Computed values

At the r²SCAN level, HoCuPH (P4/nmm) (remark: 4f levels left out) shows a transport effective mass of electrons for n = 10²⁰ cm⁻³ at 300 K of 0.36 m0, a hole conductivity effective mass m*$_c$ (p = 10²⁰ cm⁻³, T = 300 K) of 0.64 m0, a two-signed Seebeck coefficient S (T = 300 K) of -17 μV K⁻¹, a Fermi surface complexity factor at 300 K for an electron concentration of 10²⁰ cm⁻³ of 2.7 and a Fermi surface complexity factor at 300 K for a hole concentration of 10²⁰ cm⁻³ of 3.0.
At the r²SCAN level, Bi$_2$Sb$_2$Se$_3$ (R$\bar{3}$m) (temperature: 300, doping: 20) shows a transport effective mass of electrons for n = 10²⁰ cm⁻³ at 300 K of 0.25 m0, a Fermi surface complexity factor at 300 K for an electron concentration of 10²⁰ cm⁻³ of 9.1, an n-type PF_max (best axis, 300 K, τ = 10 fs) of 25.0 μW/(cm K²), a hole conductivity effective mass m*$_c$ (p = 10²⁰ cm⁻³, T = 300 K) of 0.27 m0, a Fermi surface complexity factor at 300 K for a hole concentration of 10²⁰ cm⁻³ of 5.2 and a maximum p-type power factor along the best axis at 300 K (τ = 10 fs) of 13.5 μW/(cm K²).
At the r²SCAN level, NaCaBi (P6$_3$/mmc) (temperature: 300, doping: 20) shows a transport effective mass of electrons for n = 10²⁰ cm⁻³ at 300 K of 0.29 m0, a Fermi surface complexity factor at 300 K for an electron concentration of 10²⁰ cm⁻³ of 2.0, an n-type PF_max (best axis, 300 K, τ = 10 fs) of 2.9 μW/(cm K²), a hole conductivity effective mass m*$_c$ (p = 10²⁰ cm⁻³, T = 300 K) of 0.27 m0, a Fermi surface complexity factor at 300 K for a hole concentration of 10²⁰ cm⁻³ of 1.1 and a maximum p-type power factor along the best axis at 300 K (τ = 10 fs) of 9.8 μW/(cm K²).
According to r²SCAN, KNa$_2$Cu$_3$P$_2$ (R$\bar{3}$m) (temperature: 300, doping: 20) has a transport effective mass of electrons for n = 10²⁰ cm⁻³ at 300 K of 0.33 m0, a Fermi surface complexity factor at 300 K for an electron concentration of 10²⁰ cm⁻³ of 7.7, an n-type PF_max (best axis, 300 K, τ = 10 fs) of 26.1 μW/(cm K²), a hole conductivity effective mass m*$_c$ (p = 10²⁰ cm⁻³, T = 300 K) of 0.61 m0, a Fermi surface complexity factor at 300 K for a hole concentration of 10²⁰ cm⁻³ of 2.1 and a maximum p-type power factor along the best axis at 300 K (τ = 10 fs) of 9.0 μW/(cm K²).